DFT results

Crystal, Symmetry, Functional, Result
GaAuBa2N, P21/m, r²SCAN+rVV10, unscreened plasma energy of free electrons 2.67 eV; least unscreened plasma energy over polarisations 1.26 eV; lowest plasmon 9.04 eV; sunlight absorbed by an opaque piece 59 %; daylight through a 10 nm film 56 %; width of hyperbolic range 0.00 eV
CuLaGe, P63/mmc, r2SCAN meta-GGA, unscreened plasma energy of free electrons 1.90 eV; least unscreened plasma energy over polarisations 1.01 eV; lowest plasmon 13.59 eV; sunlight absorbed by an opaque piece 51 %; daylight through a 10 nm film 35 %; width of hyperbolic range 0.00 eV
W3Si4, I4/mmm, r2SCAN meta-GGA, unscreened plasma energy of free electrons 2.75 eV; least unscreened plasma energy over polarisations 2.67 eV; lowest plasmon 23.28 eV; sunlight absorbed by an opaque piece 50 %; daylight through a 10 nm film 21 %; width of hyperbolic range 0.00 eV
Sn2InSr2, P4/mnc, r2SCAN meta-GGA, unscreened plasma energy of free electrons 2.72 eV; least unscreened plasma energy over polarisations 1.07 eV; lowest plasmon 11.08 eV; plasmonic quality −ε1/ε2 at 633 nm 0.15; sunlight absorbed by an opaque piece 45 %; daylight through a 10 nm film 27 %
Zn3Zr5, Cmmm, r2SCAN meta-GGA, unscreened plasma energy of free electrons 2.96 eV; least unscreened plasma energy over polarisations 2.53 eV; lowest plasmon 15.11 eV; plasmonic quality −ε1/ε2 at 633 nm 0.28; sunlight absorbed by an opaque piece 39 %; daylight through a 10 nm film 24 %
FeMnNbGe, F-43m, r2SCAN meta-GGA, unscreened plasma energy of free electrons 2.64 eV; lowest plasmon 20.29 eV; sunlight absorbed by an opaque piece 45 %; daylight through a 10 nm film 24 %; mean interband ε2 from 800 to 2500 nm 39
Ga2Zn2Sr2Ba, R-3m, r²SCAN+rVV10, unscreened plasma energy of free electrons 3.06 eV; least unscreened plasma energy over polarisations 2.02 eV; lowest plasmon 2.84 eV; width of clear window above plasmon 0.00 eV; plasmonic quality −ε1/ε2 at 633 nm 0.99; sunlight absorbed by an opaque piece 41 %
In2Rh2Ca, P4/mbm, r2SCAN meta-GGA, unscreened plasma energy of free electrons 4.43 eV; least unscreened plasma energy over polarisations 3.75 eV; lowest plasmon 11.83 eV; plasmonic quality −ε1/ε2 at 633 nm 0.19; sunlight absorbed by an opaque piece 46 %; daylight through a 10 nm film 38 %